Simulation summary

Zr2Ni2In(110) surface in Cmmm, No. 65, 15.0 Å film by HSE06 (remark: doubtful: it includes the strain energy of another functional's geometry) -> surface energy 2.01 J m⁻²
Co5GaAl4(110) surface in P4/mmm, No. 123, 8.0 Å film by LDA (remark: doubtful: it includes the strain energy of another functional's geometry) -> surface energy 2.42 J m⁻²
Sc3GeTe2(001) surface in Fddd, No. 70, 12.0 Å film by r2SCAN -> surface energy 1.40 J m⁻²
Mn2Hg5(100) surface in P4/mbm, No. 127, 4.9 Å film by r²SCAN+rVV10 (remark: doubtful: it includes the strain energy of another functional's geometry) -> surface energy 0.77 J m⁻²
Y5ScAl4(110) surface in P4/mmm, No. 123, 10.1 Å film by WC (remark: doubtful: it includes the strain energy of another functional's geometry) -> surface energy 1.28 J m⁻²
Co3PdNi6 in P21/m, (010) surface, 7.0 Å film by AM05 (remark: doubtful: it includes the strain energy of another functional's geometry) -> surface energy 2.87 J m⁻²
CoPt2Cu4 in Immm, (010) surface, 9.0 Å film by PET-OMat-S (machine-learned potential) -> surface energy 1.74 J m⁻²
TiZn in P4/mmm, (101) surface, 4.5 Å film by HSE06 (remark: doubtful: it includes the strain energy of another functional's geometry) -> surface energy 1.78 J m⁻²
Zr2TiZn3 in P4/mmm, (101) surface, 6.1 Å film by HSE06 (remark: doubtful: it includes the strain energy of another functional's geometry) -> surface energy 2.07 J m⁻²
MgHf2S4 in C2/m, (110) surface, 10.2 Å film by HSE06 (remark: doubtful: it includes the strain energy of another functional's geometry) -> surface energy 0.74 J m⁻²
BaWO4(001) surface in P21/m, No. 11, 14.6 Å film by SOGGA (remark: doubtful: it includes the strain energy of another functional's geometry) -> surface energy 0.38 J m⁻²
TaNb2Al in P4/mmm, (110) surface, 11.9 Å film by HSE06 (remark: doubtful: it includes the strain energy of another functional's geometry) -> surface energy 2.39 J m⁻²
WFe2Al(110) surface in P4/mmm, No. 123, 4.0 Å film by EAM (force field) -> surface energy 2.01 J m⁻²
Co4GaSe8(001) surface in F-43m, No. 216, 5.0 Å film by r²SCAN+rVV10 -> surface energy 0.55 J m⁻²
Mg6InBi5(010) surface in P-1, No. 2, 13.1 Å film by vdW-DF-cx (remark: doubtful: it includes the strain energy of another functional's geometry) -> surface energy 0.55 J m⁻²
Ta3NbMo2(110) surface in P4/mmm, No. 123, 6.8 Å film by PET-OMat-S (machine-learned potential) -> surface energy 2.44 J m⁻²